## cubic Y2O3 [Ia-3], Cu on Y's site, on the Y site with 6 O neighbours at a mean 2.28 Å, net spin 1 μB at charge +1 and 2 μB at charge 0, in a metastable form at charge 0
r2SCAN meta-GGA results
remark: a lower electronic state was found; one vibration describes it poorly; the host also self-traps holes; from an extrapolated curve; such barriers missed their lab check, and real ones can be far lower
classical activation energy for hole capture at charge 0, from the CC diagram: 0.19 eV
Marcus activation energy for hole capture by the defect in charge state 0: 0.16 eV

## CH₃ on MeCp-covered Rh(111) (MeCp coverage 1.9 nm⁻²), cell cross-section 1.57 nm^2
optB88-vdW//rev-vdW-DF2 results
remark: the same calculation in rev-vdW-DF2 missed its lab check on clean surfaces
ΔE_ads (negative for stable adsorption): -2.01 eV

## 4H-SiC, Cl_C–P_Si center, 4H polytype, charge 0, on the C site with 4 Si at 1.88 to 1.90 Å and the Si site with 4 C at 1.89 to 1.90 Å, atom: Cl with 3 Si at 2.18 to 2.61 Å and 1 P at 2.74 Å, part of the defect
r2SCAN ΔSCF results
remark: such values missed their lab check, which had only other elements
ΔEB(Cl 2p) relative to Cl_C (q = +3): -2.19 eV
initial-state contribution to the Cl 2p core-level shift relative to substitutional Cl on the C site in charge state +3: -2.34 eV
final-state component of the Cl 2p CLS (vs. Cl_C with q = +3): 0.15 eV

## Al1 N1, B_Al–Ca_Al center, charge +1, spin 1, about C1 symmetry, nucleus: N with 3 Al at 1.90 to 1.92 Å and 1 Ca at 2.25 Å, 3.15 Å from the atom with the most spin
HSE06 hybrid DFT results
isotropic hyperfine parameter A_iso of ¹⁴N: 11.0 MHz
dipolar hyperfine coupling T of ¹⁴N (A∥ = A_iso + 2T): 17.6 MHz
¹⁴N nuclear quadrupole coupling constant: 5.18 MHz
quadrupolar asymmetry parameter ηQ: 0.03
atomic spin population (Voronoi partitioning): 0.744 electrons
spin-up minus spin-down s occupation in the atom's PAW sphere: 0.017 electrons

## In-Ga-Zn oxide (amorphous, 2:1:1 metal atomic ratio), Zn atom (bonded to 4 O; 3.51 Å from the defect) at an O vacancy holding one H (charge -1; as H on metal; the missing O was bonded to 1 In and 2 Ga; nearest metals Ga at 1.9 Å, Ga at 2.0 Å, In at 2.3 Å, In at 3.0 Å and Zn at 3.5 Å)
r2SCAN meta-GGA results
remark: such values missed their lab check; a learned potential made the glass; it may ionize in a larger cell; metals trap two of the electrons, and in HSE06 such forms are almost never as stable as charge +1; the sign means little, as η is near 1
⁶⁷Zn quadrupolar coupling constant C_Q: 22.4 MHz
ηQ: 1

## In-Ga-Zn oxide (amorphous, 3:1:1 metal atomic ratio), In atom (bonded to 5 O; 3.36 Å from the defect) at an O vacancy (charge +2; the missing O was bonded to 2 In and 1 Ga; nearest metals Ga at 1.8 Å, In at 2.0 Å, In at 2.5 Å, In at 3.4 Å and Zn at 3.5 Å)
HSE06 on r2SCAN geometries results
remark: such values missed their lab check, which had only other elements; a learned potential made the glass; includes a lasting rearrangement of the glass
¹¹⁵In NMR quadrupolar coupling parameter C_Q: -147 MHz

## a-GaZnO (Ga:Zn = 5:1), Ga atom (with a share of the trapped electrons; neighbours O at 1.85, 1.89 and 1.94 Å; nearest metal Ga at 2.42 Å; 1.59 Å from the defect) at an O vacancy holding one H (charge -1; as H on metal; the missing O was bonded to 2 Ga and 1 Zn; nearest metals Ga at 1.6 Å, Ga at 1.6 Å, Zn at 2.3 Å, Ga at 2.9 Å and Ga at 3.1 Å)
r2SCAN ΔSCF results
remark: not checked against measurements; a learned potential made the glass; metals trap two of the electrons; without the cell's charged background, about 0.2 eV higher per unit of positive charge
gallium 2p core-level binding energy minus its mean value in the film without defects: -0.38 eV

## hydroxyl-terminated β-Ga₂O₃(010), 5.8 terminal OH and 5.8 bridging OH per nm², reaction O-H* + Ta(NMe2)5 → O-Ta(NMe2)4* + HNMe2 (first ligand exchange), periodic surface cell, 1.37 nm²
HSE06-D3(BJ)//r2SCAN+rVV10 results
remark: r2SCAN+rVV10 missed its lab check on barriers
energy barrier measured from the adsorbed state: 0.46 eV
relative energy of the transition state (zero = separated reactants): -0.64 eV

## amorphous In-Ga oxide (In:Ga = 3:1), O atom (bonded to 4 In; 3.57 Å from the defect) at interstitial H (charge -1; as H on metal; nearest metals In at 1.8 Å, Ga at 2.1 Å, In at 2.7 Å, In at 2.9 Å and In at 3.3 Å)
HSE06 on r2SCAN geometries results
remark: such values missed their lab check; a learned potential made the glass; usually not the lowest form at this charge; the sign means little, as η is near 1
¹⁷O quadrupolar coupling constant C_Q: 2.60 MHz

## luzonite Ga₃AlAs₄ [P-43m], Gd_Ga center, chemically ordered alloy
r2SCAN with HSE06 band edges results
only thermodynamically stable charge state: 0.00 e

## Ga1 N1, Si_Ga–Nᵢ center, most stable geometry for each charge state
HSE06 hybrid DFT results
remark: the pair may not be bound; not checked against measurements
shift of the defect formation energy on -1.5% hydrostatic volume change, q = +2, Fermi level pinned at the valence band maximum: 167 meV
shift of the defect formation energy on +1.5% hydrostatic volume change, q = +2, Fermi level pinned at the valence band maximum: -161 meV
change in defect formation energy at -2% biaxial strain in the (001) plane for charge state +2, with the Fermi level at the VBM: 361 meV
change in defect formation energy at +2% biaxial strain in the (001) plane for charge state +2, with the Fermi level at the VBM: -97 meV
change in defect formation energy at -1% strain under uniaxial stress along [100] for charge state +2, most favorable orientation, Fermi level at the VBM: 106 meV
change in defect formation energy at +1% strain under uniaxial stress along [100] for charge state +2, most favorable orientation, Fermi level at the VBM: -6 meV

## otherwise clean GaSb(110) surface, reaction CH3* + H* → CH4(g) (recombinative desorption) at two top atoms that face each other across a trough (Ga-CH3 and Sb-H), periodic surface cell, 1.58 nm²
ωB97M-V//r2SCAN+rVV10 results
remark: r2SCAN+rVV10 missed its lab check on barriers
activation energy barrier (Ea): 1.42 eV
ΔE‡_rev (adsorbed products): 2.34 eV

## fluorine-passivated germanium (001) surface with 2×1 periodicity, reaction H2(g) + F* → H* + HF(g) (exchange with a surface group; the two bonds swap partners) at a surface Ge atom, periodic surface cell, 2.56 nm²
transition-state theory on r2SCAN+rVV10 results
remark: not checked against measurements
log10 of the rate in s⁻¹ per unoccupied site for gas-phase reactant at 1 Torr crossing the barrier at 300 °C: -8.5
log10 of the rate in s⁻¹ per unoccupied site for gas-phase reactant at 1 Torr crossing the barrier at 400 °C: -6.6
log10 of the rate in s⁻¹ per unoccupied site for gas-phase reactant at 1 Torr crossing the barrier at 500 °C: -5.2

## Mn-decorated Σ3(111)/[1-10] coherent twin GB in fcc-Ir, substitutional (Ir replaced), solute loading 1.3 atoms per nm²
LDA + Landauer transport results
remark: the same calculation in r2SCAN missed its lab check on pure metals' clean boundaries; what a magnetic solute adds depends strongly on the functional; may not be converged
RA_↑: 0.238 fΩ m²
specific resistance, ↓ spin channel only: 0.342 fΩ m²

## amorphous-phase TiSi₂O₆, reaction Ti-O + NH3 → Ti-NH2 + H-O of one molecule with one Ti-O bond, single typical site: bond length 1.79 Å, Ti under attack with 5 O neighbors, departing O with 2 Ti neighbors and a bond angle of 120°
r2SCAN+rVV10 results
remark: barely checked against measurements; a learned potential made the glass; other bonds change too; probably about 0.2 eV too low, to judge by coupled cluster on molecules; the search is unsure in glasses with a metal; the attacked bond doesn't fully break; a higher saddle may lie on the way
activation energy relative to the molecule's lowest-energy state next to the bond: 1.68 eV

## silanol-terminated SiO₂ (α-cristobalite, (101) face) with 4.9 single ≡Si–OH sites per nm², V atom (in C6H16O4V; bonded to 4 O, and to O of the surface) of the adsorbed product of the step O-VO(OiPr)2* + H2O → O-V(OH)2(OiPr)2* (earlier: VO(OiPr)3 binds at O-H and loses OiPr as iPrOH), adsorbate coverage of 0.61 per nm²
HSE06 ΔSCF on r2SCAN+rVV10 geometries results
remark: its lab check passed, but had no case like this; its calibration, in a metal, may not carry over; the product may have lower forms; less sure, as electrons probably drifted into a level that the hole pulls down; less sure for a transition metal in a compound
V 2p3/2 binding energy (referenced to the vacuum level of the adsorbate-free surface, calibrated to one measured line): 523.90 eV

## gaseous NiH(iPr-amd), name: (N,N'-diisopropylacetamidinato)hydridonickel
PBE0-D3(BJ)//ωB97X-D3(BJ) results
remark: not checked against measurements
IE_v: 7.38 eV
EA_v: 0.71 eV
adiabatic electron affinity Eea: 1.01 eV
first VDE of the corresponding monoanion: 1.22 eV

## polar Pca2₁ phase of Hf₀.₂₅Zr₀.₇₅O₂ with 12.5 cat.% Al and compensating vacancies on 3.12% of O sites, unstressed, disorder represented by a single Zr₂₁Hf₇Al₄O₆₂ quasirandom cell
GGA-PBEsol results
remark: not checked against measurements; a more distorted form of the stress-free polar phase is lower
mean electronic dielectric constant: 5.15

## Cl-for-Si substitution at the coincidence interface of Ru(0001) on tetragonal MoSi₂(110), A = 1.24 nm² per solute, coincidence lattice of 7:19 surface meshes, azimuthal rotation 4.2°, Ru strained by 1.6% and 1.3%
RPBE results
remark: the same calculation in r2SCAN missed its lab check; an idealized interface, with no sites tried inside the Ru; the conductor would break within itself first
Rice-Wang strengthening energy per solute atom (positive = strengthening, negative = embrittling), solute remaining on the Ru surface: -3.47 eV

## Al segregant at the Σ11 (113)[1-10] STGB in fcc Au, one segregated atom for every 0.71 nm² of boundary
r2SCAN meta-GGA results
remark: not checked against measurements; a lower, rearranged form isn't counted
segregation energy to the free surface, referenced to a substitutional solute in bulk Au, without solute migration to another surface site after cleavage (negative favours segregation): 0.54 eV

## bare a-Al₂O₃, C atom (in C5H7O2; bonded to O and 2 C; one of 2 alike) of reacted acetylacetone (enol) (split into C5H7O2 (on Al) and H (on O)), adsorbate coverage of 0.90 per nm²
PBEsol ΔSCF on r2SCAN+rVV10 geometries results
remark: one small patch, and a learned potential made the glass; other products may be lower; less sure, as electrons probably drifted into a level that the hole pulls down
C 1s binding energy (referenced to the vacuum level of the adsorbate-free surface, calibrated to one measured line): 293.20 eV

## bare Si(100), with buckled dimers (p(2×2)), one impact of a neutral 25 eV Ne atom, incident along the normal, aimed at a point 0.1 Å from the highest Si atom, on a line that passes 0.10 Å from Si at the top and 1.82 Å from Si 1.4 Å below the top, slab at 0 K, depths below the host's highest atom, negative above it
r2SCAN molecular dynamics results
remark: one trajectory, not a mean
kinetic energy (KE) of the substrate atoms at a simulation time of 0.8 fs: 0.00 eV
kinetic energy (KE) of the substrate atoms at a simulation time of 5.1 fs: 0.00 eV
kinetic energy (KE) of the substrate atoms at a simulation time of 9.3 fs: 0.02 eV
kinetic energy (KE) of the substrate atoms at a simulation time of 13.8 fs: 0.53 eV
kinetic energy (KE) of the substrate atoms at a simulation time of 17.1 fs: 5.65 eV
kinetic energy (KE) of the substrate atoms at a simulation time of 29.6 fs: 21.73 eV

## Mo [Im-3m], Ti-B pair (Ti on Mo's site and interstitial B), cell with 108 lattice sites, defect–defect distance 2.23 Å, 2 bridging host atoms, B 5-fold coordinated to Mo
r2SCAN meta-GGA results
remark: not checked against measurements; the interaction reaches far, so further shells and periodic images may matter
pair binding energy (positive when binding is favorable): 0.043 eV

## reaction Al(CH3CH(CH2)CH3)3* → Al(CH3CH(CH2)CH3)2* + CH3CH(CH2)CH3* on Al-terminated θ-CuAl2(001) precovered with 5.5 I per nm², cell cross-section 1.83 nm^2
harmonic transition-state theory on RPBE//rev-vdW-DF2 results
remark: it may split as it lands; the surface itself rearranges; the layer rearranges into a higher form than its reference, and a lower one may exist; the search may have missed a lower arrangement of the layer; only an estimate, as no saddle converged; may be too fast, as any rise to the separated fragments isn't counted; the reactant is unbound in this method, so this means little
log₁₀ of the forward rate constant kf (s⁻¹) at 200 °C: -4.4
log₁₀ of the forward rate constant kf (s⁻¹) at 300 °C: -1.7
log₁₀ of the forward rate constant kf (s⁻¹) at 400 °C: 0.2

## one argon atom introduced into the amorphous Ru₅₀Ta₅₀ structure, ensemble average over cells, no zero-point contribution
PBEsol on rescaled r2SCAN geometries results
remark: not checked against measurements; a site's energy may be too low, if the glass itself settled; a most stable site has a host atom moved to another place, and a lower one may have been missed; the chain of hops may not join up in DFT; for H in metallic glasses such barriers are mostly above the measured ones; a learned potential made the glass
diffusion energy barrier: 2.57 eV

## Hf1 Si2 [Cmcm], free-standing 0.73 nm thick (001) film, at 300 K, for charge transport in the [1-10] direction in a slab of 4 atomic planes
PBEsol on rescaled r2SCAN geometries results
remark: not checked against measurements
width-normalized ballistic conductance at ΔEF = -0.2 eV: 4.64 G₀/nm
width-normalized ballistic conductance at ΔEF = -0.1 eV: 4.95 G₀/nm
width-normalized ballistic conductance at ΔEF = +0.1 eV: 4.38 G₀/nm
width-normalized ballistic conductance at ΔEF = +0.2 eV: 4.02 G₀/nm

## In-Ga-Zn oxide (amorphous, 5:1:3 metal atomic ratio), Zn atom (bonded to 4 O; 3.35 Å from the defect) at interstitial H (charge -1; as H on metal; nearest metals In at 1.8 Å, In at 1.9 Å, Zn at 2.8 Å, Ga at 2.9 Å and Zn at 3.2 Å)
r2SCAN meta-GGA results
remark: not checked against measurements; a learned potential made the glass; usually not the lowest form at this charge; without the cell's charged background, about 0.2 eV higher per unit of positive charge; with the core hole its sign may differ
initial-state contribution to the Zn 1s binding energy shift from the average over Zn atoms in the defect-free film: 0.32 eV
defect-induced initial-state shift in the Zn 1s binding energy of the same atom: -0.02 eV

## an extra Li atom in amorphous Ru80P20, relaxed from the largest voids, mean over sites
r2SCAN meta-GGA results
remark: this method missed its lab check; a learned potential made the glass; single hops understate the barrier to diffusion
lowest barrier for a single hop: 1.24 eV

## sphalerite-structure AlN:(Be,Si) with 16.7 at.% Be and 16.7 at.% Si relative to all cations, unstressed, disorder represented by a single Al₃₂Be₈Si₈N₄₈ quasirandom cell
r2SCAN+rVV10 results
remark: not checked against measurements
a-axis lattice constant: 4.271 Å

## Si–O bond cleavage in SiH₂(OSiH₃)–OSiH₃ (HSQ cluster model) by H₃PO₄ in aqueous solution, with 3 extra explicit water molecules and 1 M etchant, via an associative route
r2SCAN-D4/SMD//B3LYP-D4 results
remark: this method missed its lab check
relative Gibbs energy of the post-reaction complex (25 °C, separated reactants as zero): 23.4 kJ/mol

## bare Ta(110) slab, surface Ta atom (bonded to H and 10 Ta; level with the adsorbate-free surface's top heavy atom; one of 2 alike) beside reacted OH (split into O (on Ta) and H (on Ta)), adsorbate coverage of 0.81 per nm²
PBEsol ΔSCF on r2SCAN+rVV10 geometries results
remark: other products may be lower
EB(Ta 4f7/2) (EF = 0, calibrated to one experimental line): 21.99 eV
Ta 4f7/2 BE shift from the substrate signal: 0.42 eV

## a single W adatom on Ru(0001) with Mo in a quarter of its top layer
r2SCAN+rVV10 results
remark: the added element's arrangement is assumed
distance to the closest Ru atom at the transition state for the easiest surface hop: 2.25 Å
hTS of the easiest hop (zero at the clean surface's outermost atom): 1.77 Å
Bader partial charge at the lowest-barrier hop's transition state: 0.27 e
adatom local spin magnetic moment, magnitude, by Hirshfeld analysis at the saddle of the minimum-barrier hop: 0.00 μB